Crystal  Space group  Case  Functional  Remark  Result
cleavage of hydrogen from surface-bound CHOH, with HCO and H both staying adsorbed, on Ni2Al3(10-11) terminated by aluminum  -  -  harmonic transition-state theory on r2SCAN+rVV10//rev-vdW-DF2  the same calculation in rev-vdW-DF2 missed its lab check on barriers  log₁₀ of the forward rate constant kf (s⁻¹) at 200 °C 7.0; log₁₀ of the forward rate constant kf (s⁻¹) at 300 °C 8.0; log₁₀ of the forward rate constant kf (s⁻¹) at 400 °C 8.7; log10 kb (s⁻¹ per site, unit coverages) at 300 °C -8.0
amorphous In-Ga-Zn oxide (In:Ga:Zn = 5:1:3)  -  O atom (bonded to 2 In and 2 Zn at 1.93 to 2.15 Å), defect-free, quenched sample 5  r²SCAN  such values missed their lab check; a learned potential made the glass  ¹⁷O quadrupole coupling constant (C_Q) 2.94 MHz; quadrupolar asymmetry parameter ηQ 0.42
W atom dissolved interstitially in amorphous Si2N2O  -  EF = Eg/2 above the VBM  r2SCAN+rVV10 on r2SCAN geometries  not checked against measurements; a learned potential made the glass; no lower charge was tried; the guest binds to a flaw of the glass in some cells  lowest-energy charge state 0.00 e
the gas-phase reaction [La(OMe)3]2 → 2 La(OMe)3  -  -  a collision-limit estimate on r2SCAN-D4//PBE0-D3(BJ)  not checked against measurements  maximum possible log10 k∞ at 200 °C, k∞ in s⁻¹ -2.6; maximum possible log10 k∞ at 300 °C, k∞ in s⁻¹ 1.2
a parallel bilayer of MgCl2 on HfS2 in AbC BcA stacking  -  sites lettered from the bottom, anions in capitals, strained to a common lattice  r2SCAN+rVV10  not checked against measurements  valence band maximum at the Γ point with respect to the top-surface vacuum level -6.653 eV; share of the VBM partial charge density in layer 1 from the bottom 100 %; share of the VBM partial charge density in layer 2 from the bottom 0.00 %; M-valley conduction band edge Ec relative to the vacuum level on the upper side -5.060 eV; contribution of layer 1 from the bottom to the conduction band minimum 100 %; contribution of layer 2 from the bottom to the conduction band minimum 0.00 %
monoclinic HfO2  No. 14  W(i), charge +4, atom: W with 7 O at 1.96 to 2.30 Å and 1 Hf at 2.51 Å, part of the defect  HSE06 ΔSCF on r2SCAN geometries  such values missed their lab check, which had only other elements; the ground state's spin is unsure  W 4f XPS chemical shift vs. W on the Hf site (q = +2) -2.14 eV
SiFI2* ⟶ SiFI* + I* on the Si-terminated ZrSi2(021) surface (c < a < b)  -  -  r2SCAN+rVV10//rev-vdW-DF2  not checked against measurements  reaction energy with each species adsorbed separately -1.07 eV
ordered Hf0.5Zr0.5O2  No. 7  Al(Zr)-Ga(Hf) complex, polar orthorhombic phase, Hf and Zr in alternate (001) planes, charge -1, spin 1/2, about C1 symmetry, nucleus: Ga with 5 O at 1.92 to 2.12 Å, part of the defect, 2.31 Å from the atom with the most spin  HSE  this charge is never the stable one  ⁶⁹Ga nuclear quadrupole coupling eQV_zz/h 35.0 MHz; electric field gradient asymmetry parameter 0.30; Voronoi atomic spin population ρ -0.004 electrons; PAW-sphere s spin population of the atom -0.001 electrons; atomic p spin population ρp (PAW sphere) -0.002 electrons
amorphous gallium zinc oxide with an atomic Ga:Zn ratio of 1:1  -  O atom (neighbours Ga at 1.81 Å (which has 4 O), Zn at 1.87 Å (3 O), Zn at 1.93 Å (4 O); 3.08 Å from the defect) at an O vacancy (charge +2; the missing O was bonded to 3 Ga; nearest metals Ga at 1.8 Å, Ga at 2.2 Å, Ga at 2.5 Å, Zn at 2.9 Å and Zn at 3.8 Å), broadening = 1 eV, energy calibrated to expt. ZnO peak  r2SCAN with a full core hole  such values missed their lab check; a learned potential made the glass; includes a lasting rearrangement of the glass  O K-edge absorption threshold (taken at a cross-section of 0.25 Mb) 532.42 eV; O K-edge XAS centroid (528–548 eV) 538.83 eV; energy of the 1st of 3 peaks in the oxygen K-edge X-ray absorption spectrum 533.9 eV; O K-edge XAS peak position (peak 2 of 3) 535.6 eV; E_peak (O K-edge absorption, peak 3 of 3) 542.9 eV
diamond cubic Si  Fd-3m  Al on Si's site next to Al on Si's site, net spin 0 μB at charge 0 and 1 μB at charge -1  HSE  such barriers missed their lab check, and real ones can be far lower  electron capture barrier from Marcus theory (initial charge state 0) 0.16 eV; nonradiative hole capture barrier in the Marcus approximation, charge state -1 before capture 0.04 eV
(001)-oriented ferroelectric KNbO3 film (P4mm) sandwiched between short-circuited cobalt-terminated CoAl(001) electrodes  -  16 cation planes thick, ending in NbO2 below and KO above, CsCl-type CoAl strained to fit the film, abrupt single-domain model, polarized toward the top interface, at the interface that the polarization points away from  r2SCAN+rVV10  not checked against measurements  out-of-plane separation Δz between the film's outermost cations and the electrode's terminating plane 1.94 Å; buckling of the first electrode layer 0.00 Å; Bader charge per unit area of the electrode half nearer the interface 1.06 e/nm²; mean QTAIM charge of the outermost O atoms in the film -1.19 e; max. height of film O above the film's terminating cation layer 0.05 Å
gaseous GeCl2I2  -  name: dichlorodiiodogermane  G0W0@ωB97X-D3(BJ)//ωB97X-D3(BJ)  -  binding energy of occupied level 1 counted down from the HOMO, degenerate levels counted once 10.2 eV; binding energy of occupied level 2 counted down from the HOMO, degenerate levels counted once 10.4 eV; binding energy of occupied level 3 counted down from the HOMO, degenerate levels counted once 10.7 eV; binding energy of occupied level 4 counted down from the HOMO, degenerate levels counted once 11.4 eV; binding energy of occupied level 5 counted down from the HOMO, degenerate levels counted once 12.1 eV; binding energy of occupied level 6 counted down from the HOMO, degenerate levels counted once 12.4 eV
Te-doped AlN (P63mc, 6.25% of N sites substituted, 3.0×10²¹ cm⁻³)  -  periodically doped with neutral impurities, r2SCAN cell parameters from before doping, excluding SOC  HSE06 on r2SCAN geometries  not checked against measurements; the structure may be peculiar to so small a cell  calculated mean energy of the 2nd-lowest spin-majority impurity band within the band gap above the VB edge 0.87 eV; calculated bottom of the second-lowest majority-spin impurity band in the gap above the valence band edge 0.15 eV; calculated maximum energy of the second-lowest majority-spin in-gap impurity band above the VBM 1.40 eV; fractional occupancy of the second-lowest impurity band in the band gap, majority spin 100 %; fraction of the second-lowest majority-spin impurity band in the gap localized on Te 48 %; weight of the second-lowest majority-spin in-gap impurity band on the atoms neighboring Te 10 %
Si–Br bond cleavage by F⁻ in Si(SiH3)3–Br (a cluster model of halogen-etched silicon) in aqueous solution  -  associative pathway, 6 additional explicit waters, etchant concentration 1 mol/L  PBE0-D3(BJ)/SMD//B3LYP-D4  this method missed its lab check; no saddle was found, so a constrained structure stands in for it  G(TS1) − G(separated reactants) for Si–F formation at 25 °C 30.0 kJ/mol; G(TS2) − G(separated reactants) for the Si–Br bond-breaking step at 25 °C -23.2 kJ/mol
Gd-doped antipolar orthorhombic Pbca HfO2 with 6.25% Gd on the cation sites and 1.56% charge-compensating O vacancies on the O sites  -  film constrained in plane to the (001) net of the polar phase, biaxially strained by +2%, own lowest-energy orientation, alloy modeled by one Hf30Gd2O63 SQS  r2SCAN+rVV10  not checked against measurements  energy above the polar Pca2_1 film -24.4 meV per formula unit
α-quartz SiO2(0001) carrying 9.7 F/nm², where 1.4 O/nm² were each replaced by 2 F  -  in-plane supercell area: 1.44 nm2  r2SCAN+rVV10  -  mean QTAIM (Bader) atomic charge of added F bonded to 1 Si -0.86 e; mean F-Si bond length for added fluorine bonded to 1 Si 1.569 Å